Computed values

We ran GGA-PBEsol on GeSiW (No. 107) (-3% isotropic strain within the (001) plane) and found that its density of states within about 0.2 eV of the Fermi level is 0.206 states/eV per atom, its mean Fermi velocity is 5.129 10⁵ m/s, its energy relative to the unstrained cell is 42.20 meV/atom and its mean in-plane stress, positive in tension is -16.10 GPa. When MgCdB2C2 (Pmm2) is calculated with DFT-LDA, the density of states within about 0.2 eV of the Fermi level is 0.170 states/eV per atom. In experiments on Nb (Im-3m) at ambient pressure, the melting point is 2468 °C (annealed). When columbium (at a pressure of 12 GPa) is calculated with GGA-PBEsol, the density of states within about 0.2 eV of the Fermi level is 1.384 states/eV per atom, the mean Fermi velocity is 6.055 10⁵ m/s and the melting point is 3125 K. When In<sub>5</sub>Sn (No. 155) is calculated with PBE+SOC (remark: doubtful: the k-mesh, or the interpolation on it, may be too coarse), the density of states within about 0.2 eV of the Fermi level is 0.521 states/eV per atom. We ran WC on L11 CuNi (No. 166) (remark: doubtful) and found that its density of states within about 0.2 eV of the Fermi level is 0.812 states/eV per atom. We ran RPBE on BKTe<sub>2</sub> (No. 8) (at a pressure of 5 GPa) and found that its density of states within about 0.2 eV of the Fermi level is 0.320 states/eV per atom and its mean Fermi velocity is 5.413 10⁵ m/s. When GeNi<sub>3</sub>RuSi<sub>3</sub> (No. 6) is calculated with GGA-PBEsol, the density of states within about 0.2 eV of the Fermi level is 0.230 states/eV per atom. We ran r²SCAN on hafnium(IV) telluride (No. 164) and found that its density of states within about 0.2 eV of the Fermi level is 0.223 states/eV per atom and its mean Fermi velocity is 4.714 10⁵ m/s. When CoNiCuSn (P21/m) (+1.5% uniaxial strain along [001], other dimensions held) is calculated with GGA-PBE, the density of states within about 0.2 eV of the Fermi level is 0.985 states/eV per atom, the spin polarisation near the Fermi level is -49.96 %, the largest spin moment on one atom is 1.249 μB, the energy relative to the unstrained cell is 1.804 meV/atom and the uniaxial stress, positive in tension is 2.932 GPa. We ran PBE+D3(BJ) on SnPtSe4 (P-3m1) (on the lattice of SnPtS4) and found that its density of states within about 0.2 eV of the Fermi level is 0.204 states/eV per atom, its shear modulus (Hill average) is 30.14 GPa, its Young's modulus (Hill average) is 81.11 GPa, its elastic constant C11 is 180.9 GPa, its elastic constant C12 is 78.40 GPa and its elastic constant C13 is 63.76 GPa. We ran r²SCAN on a two-dimensional structure of iron monosulfide and found that its density of states within about 0.2 eV of the Fermi level is 0.446 states/eV per atom. We ran GGA-PBE on PtSn (No. 194) (in the AuSn lattice) and found that its density of states within about 0.2 eV of the Fermi level is 0.432 states/eV per atom and its mean Fermi velocity is 8.730 10⁵ m/s. When Mo<sub>3</sub>N<sub>2</sub>Ti (No. 44) is calculated with GGA-PBEsol, the density of states within about 0.2 eV of the Fermi level is 0.399 states/eV per atom. We ran GGA-PBE on hexagonal Pd2Ge (P-62m) (+3% biaxial strain in the (0001) plane, other dimensions held) and found that its density of states within about 0.2 eV of the Fermi level is 0.253 states/eV per atom, its energy relative to the unstrained cell is 26.70 meV/atom and its mean in-plane stress, positive in tension is 8.321 GPa. When Ni3Cu3Al2 (R-3m) (on the lattice of Ni3Cu3Sn2) is calculated with DFT-LDA, the density of states within about 0.2 eV of the Fermi level is 0.577 states/eV per atom. We ran WC on AlC<sub>2</sub>Ni<sub>6</sub>Zn (No. 123) and found that its density of states within about 0.2 eV of the Fermi level is 0.535 states/eV per atom.